{"compound": "YTaIr2Sb2", "space_group": "Pmn2_1", "method": "mBEEF", "hole mass (harmonic mean over directions) [m_e]": 0.715}
{"compound": "LiAsO2", "space_group": "P21/m", "method": "rev-vdW-DF2", "remark": "doubtful", "hole mass (harmonic mean over directions) [m_e]": 1.630}
{"compound": "C10H2I2O2S2", "space_group": "P2_1/c", "system": "at 3 GPa", "method": "r2SCAN+D4", "hole mass (harmonic mean over directions) [m_e]": 1.262}
{"compound": "Na2SiSe3", "space_group": "Cmc2_1", "method": "r²SCAN", "hole mass (harmonic mean over directions) [m_e]": 1.052}
{"compound": "ZnInGaSe3Te", "space_group": "P1", "system": "uniaxial strain ∥ [100]: +1.2%", "method": "PBEsol+D3(BJ)", "hole mass (harmonic mean over directions) [m_e]": 0.282}
{"compound": "ordered Hg0.375Cd0.625S0.875Se0.125", "space_group": "P3m1", "system": "with the lattice vectors of Hg3Zn5S7Se", "method": "LDA", "hole mass (harmonic mean over directions) [m_e]": 0.206}
{"compound": "C10H10Br2N2", "space_group": "P-1", "system": "at 2 GPa", "method": "r2SCAN+D3(BJ)", "remark": "doubtful", "hole mass (harmonic mean over directions) [m_e]": 2.583}
{"compound": "α-KrF2", "space_group": "I4/mmm", "method": "GLLB-SC", "remark": "doubtful: the differences between the cells may be largely numerical noise or rounding", "hole mass (harmonic mean over directions) [m_e]": 1.285}
{"compound": "SbIn3Se6", "space_group": "P2_1/m", "method": "PBEsol", "hole mass (harmonic mean over directions) [m_e]": 1.630}
{"compound": "SrHfPb2O6", "space_group": "F-43m", "method": "TASK", "remark": "doubtful", "hole mass (harmonic mean over directions) [m_e]": 1.501}
{"compound": "SnB2Te4", "space_group": "I422", "method": "PBEsol", "hole mass (harmonic mean over directions) [m_e]": 0.300}
{"compound": "MgAg2F8", "space_group": "I422", "method": "PBEsol", "remark": "doubtful", "hole mass (harmonic mean over directions) [m_e]": 2.256}